Calculated properties

r2SCAN+rVV10 run on Y8SnAs3Te4 (space group R-3m, no. 166) finished: field gradient Vzz (Sn) = 1.41 ×10²¹ V/m², field gradient's asymmetry (Sn) = 0.00, field gradient Vzz (As) = -1.28 ×10²¹ V/m², field gradient's asymmetry (As) = 0.53, quadrupole coupling size (As) = 9.62 MHz, highest NQR line (As) = 5.04 MHz
r2SCAN+rVV10 run on Mg(ClO3)2·2H2O (space group P21/c, no. 14) finished: field gradient Vzz (Mg) = -0.93 ×10²¹ V/m², field gradient's asymmetry (Mg) = 0.24, quadrupole coupling size (Mg) = 4.49 MHz, highest NQR line (Mg) = 1.33 MHz, field gradient Vzz (Cl) = -30.2 ×10²¹ V/m², field gradient's asymmetry (Cl) = 0.05
r2SCAN run on rhodium vanadate (space group Cmcm, no. 63) finished: field gradient Vzz (Rh) = -3.97 ×10²¹ V/m², field gradient's asymmetry (Rh) = 0.15, field gradient Vzz (V) = 3.28 ×10²¹ V/m², field gradient's asymmetry (V) = 0.05, quadrupole coupling size (V) = 4.12 MHz, highest NQR line (V) = 0.883 MHz
r2SCAN run on FeRu5Al6 (space group Immm, no. 71) finished: field gradient Vzz (Fe) = 3.11 ×10²¹ V/m², field gradient's asymmetry (Fe) = 0.71
r2SCAN run on Tl2TiF6 (space group P-3m1, no. 164) finished: field gradient Vzz (F) = 4.42 ×10²¹ V/m², field gradient's asymmetry (F) = 0.34
r2SCAN run on K4Mg2PbSn (space group Amm2, no. 38) finished: field gradient Vzz (Mg) = -3.84 ×10²¹ V/m², field gradient's asymmetry (Mg) = 0.07, quadrupole coupling size (Mg) = 18.5 MHz, highest NQR line (Mg) = 5.54 MHz, field gradient Vzz (Pb) = 8.50 ×10²¹ V/m², field gradient's asymmetry (Pb) = 0.21
r2SCAN+U run on PbUCl6 (space group P-31c, no. 163) finished: field gradient Vzz (Pb) = -1.23 ×10²¹ V/m², field gradient's asymmetry (Pb) = 0.00, field gradient Vzz (Cl) = 6.90 ×10²¹ V/m², field gradient's asymmetry (Cl) = 0.37, quadrupole coupling size (Cl) = 13.6 MHz, highest NQR line (Cl) = 6.97 MHz
r2SCAN run on Rb(H2SO4)(HSO4) (space group P21/c) finished: field gradient Vzz (Rb) = -2.25 ×10²¹ V/m², field gradient's asymmetry (Rb) = 0.15, quadrupole coupling size (Rb) = 7.25 MHz, highest NQR line (Rb) = 3.64 MHz
r2SCAN run on Hf2TiRu3 (space group P4/mmm, no. 123) finished: field gradient Vzz (Ti) = -0.49 ×10²¹ V/m², field gradient's asymmetry (Ti) = 0.00, quadrupole coupling size (Ti) = 2.90 MHz, highest NQR line (Ti) = 0.621 MHz
r2SCAN run on LaNi2GaP (space group P4/nmm, no. 129) finished: field gradient Vzz (La) = 6.27 ×10²¹ V/m², field gradient's asymmetry (La) = 0.00, quadrupole coupling size (La) = 31.2 MHz, highest NQR line (La) = 6.69 MHz, field gradient Vzz (Ga) = -3.35 ×10²¹ V/m², field gradient's asymmetry (Ga) = 0.00
r2SCAN run on MgCuGa (space group Imma, no. 74) finished: field gradient Vzz (Mg) = -0.34 ×10²¹ V/m², field gradient's asymmetry (Mg) = 0.53, quadrupole coupling size (Mg) = 1.66 MHz, highest NQR line (Mg) = 0.473 MHz, field gradient Vzz (Cu) = -2.31 ×10²¹ V/m², field gradient's asymmetry (Cu) = 0.16
r2SCAN run on La2Co2O3Se2 (space group I4/mmm, no. 139) finished: field gradient Vzz (La) = 8.17 ×10²¹ V/m², field gradient's asymmetry (La) = 0.15, quadrupole coupling size (La) = 40.7 MHz, highest NQR line (La) = 8.70 MHz, field gradient Vzz (Co) = -9.48 ×10²¹ V/m², field gradient's asymmetry (Co) = 0.96
r2SCAN run on zinc nitride fluoride (space group Pna21, no. 33) finished: field gradient Vzz (N) = -0.87 ×10²¹ V/m², field gradient's asymmetry (N) = 0.56, quadrupole coupling size (N) = 0.430 MHz, highest NQR line (N) = 0.383 MHz, field gradient Vzz (F) = 6.46 ×10²¹ V/m², field gradient's asymmetry (F) = 0.52
r2SCAN+rVV10 run on C16H12Cd3N2O16 (space group P-1) finished: field gradient Vzz (N) = -7.55 ×10²¹ V/m², field gradient's asymmetry (N) = 0.24, quadrupole coupling size (N) = 3.73 MHz, highest NQR line (N) = 3.03 MHz
r2SCAN run on Pd5AuBi4 (space group I4) finished: field gradient Vzz (Bi) = 22.4 ×10²¹ V/m², field gradient's asymmetry (Bi) = 0.89, quadrupole coupling size (Bi) = 228 MHz, highest NQR line (Bi) = 35.5 MHz
r2SCAN+rVV10 run on SrCa2AsCl3 (space group P4/mmm) finished: field gradient Vzz (Sr) = -8.70 ×10²¹ V/m², field gradient's asymmetry (Sr) = 0.00, quadrupole coupling size (Sr) = 64.2 MHz, highest NQR line (Sr) = 10.7 MHz, field gradient Vzz (Ca) = -5.36 ×10²¹ V/m², field gradient's asymmetry (Ca) = 0.16
r2SCAN run on Nb2Co3Zn (space group P63/mmc, no. 194) finished: field gradient Vzz (Nb) = -3.13 ×10²¹ V/m², field gradient's asymmetry (Nb) = 0.00, quadrupole coupling size (Nb) = 24.3 MHz, highest NQR line (Nb) = 4.04 MHz, field gradient Vzz (Co) = -1.44 ×10²¹ V/m², field gradient's asymmetry (Co) = 0.54
r2SCAN run on Y2Cr4Ga3C3 (space group C2/c, no. 15) finished: field gradient Vzz (Y) = -2.57 ×10²¹ V/m², field gradient's asymmetry (Y) = 0.99
r2SCAN+rVV10 run on aluminum monotelluride (space group R-3m, no. 166) finished: field gradient Vzz (Al) = -3.48 ×10²¹ V/m², field gradient's asymmetry (Al) = 0.00, quadrupole coupling size (Al) = 12.3 MHz, highest NQR line (Al) = 3.70 MHz, field gradient Vzz (Te) = -14.4 ×10²¹ V/m², field gradient's asymmetry (Te) = 0.00
r2SCAN run on ScNb5C5 (space group C2/m, no. 12) finished: field gradient Vzz (Sc) = 0.67 ×10²¹ V/m², field gradient's asymmetry (Sc) = 0.01, quadrupole coupling size (Sc) = 3.57 MHz, highest NQR line (Sc) = 0.765 MHz
r2SCAN run on Ag2Au3Zn2 (space group C2/m, no. 12) finished: field gradient Vzz (Ag) = 3.89 ×10²¹ V/m², field gradient's asymmetry (Ag) = 0.01, field gradient Vzz (Zn) = -1.15 ×10²¹ V/m², field gradient's asymmetry (Zn) = 0.74, quadrupole coupling size (Zn) = 3.40 MHz, highest NQR line (Zn) = 0.940 MHz
r2SCAN run on Ca2Mg3Ir2 (space group C2/m, no. 12) finished: field gradient Vzz (Ca) = -3.01 ×10²¹ V/m², field gradient's asymmetry (Ca) = 0.54, quadrupole coupling size (Ca) = 2.97 MHz, highest NQR line (Ca) = 0.616 MHz
r2SCAN run on CaGe(BO3)2 (space group C2/c) finished: field gradient Vzz (Ca) = 2.65 ×10²¹ V/m², field gradient's asymmetry (Ca) = 0.67, quadrupole coupling size (Ca) = 2.62 MHz, highest NQR line (Ca) = 0.534 MHz, field gradient Vzz (Ge) = -3.20 ×10²¹ V/m², field gradient's asymmetry (Ge) = 0.02
r2SCAN run on strontium metaniobate (space group P-31m, no. 162) finished: field gradient Vzz (Sr) = -1.44 ×10²¹ V/m², field gradient's asymmetry (Sr) = 0.00, quadrupole coupling size (Sr) = 10.6 MHz, highest NQR line (Sr) = 1.77 MHz, field gradient Vzz (Nb) = 0.30 ×10²¹ V/m², field gradient's asymmetry (Nb) = 0.00